DFT results

Ba2ZrNbO6 in P4/mmm, tetragonal was studied in vdW-DF-cx, where its mean density of states in a window of roughly ±0.2 eV centred on EF equals 0.239 states/eV per atom.